First-principles data

compound & symmetry & case & method & remark & relative energy taking the R3m atomic ordering with 100% unlike-species pairs as zero [meV/atom] \\
\hline
Bi2SSeTe & R3m, #160 & R3m-ordered, unlike-pair fraction 50% & revPBE+D3(BJ) & doubtful: it includes the strain energy of another functional's geometry & 5.212 \\